DFT results

Formula & Space group & Method & Calculated bandgap [eV] \\
\hline
LaLu₃Te₂SeS & #6 & LDA & 0.00 \\